Cl interstitial at the interface between C49-TiSi2(010) and Si0.5Ge0.5(001), impurity sheet density 1.62×10¹⁴ cm⁻² | r2SCAN (remark: a lone dopant may differ; an idealized interface; this method failed its lab check) | segregation energy E_seg from the Si0.5Ge0.5 interior: -3.17 eV | difference in dopant formation energy, interface minus bulk C49-TiSi2: -6.70 eV | dopant partitioning energy, C49-TiSi2 relative to Si0.5Ge0.5: 3.53 eV